Calculated properties

formula & symmetry & theory & remark & magnetic moment [μB per atom] \\
\hline
TcCCl7 & Amm2 & r2SCAN+rVV10 & - & 0.00 \\
Ca3Ru intermetallic & R-3c & r2SCAN meta-GGA & - & 0.10 \\
TaFe2Rh intermetallic & P4mm & r2SCAN meta-GGA & the magnetic order is undecided & 1.32 \\
palladium cobalt silicide (Pd2CoSi) & Pnma & r2SCAN meta-GGA & - & 0.00 \\
vanadium aluminum arsenide (V2AlAs3) & C2 & r2SCAN+rVV10 & - & 0.00 \\
Sr2HfZn intermetallic & P4/mmm & r2SCAN meta-GGA & - & 0.00 \\
aluminum tin oxide (AlSnO2) & P21/c & r2SCAN+rVV10 & - & 0.00 \\
SiSe3 & Pc & r2SCAN+rVV10 & - & 0.00 \\
SnGeC & P-3 & r2SCAN meta-GGA & - & 0.00 \\
InZr2SiN5 & Cm & r2SCAN meta-GGA & - & 0.00 \\
MnPd2 & P-3m1 & r2SCAN meta-GGA & - & 0.00 \\
terbium cadmium germanide (Tb2CdGe2) & P4/mbm & r2SCAN meta-GGA & 4f moments left out & 0.00 \\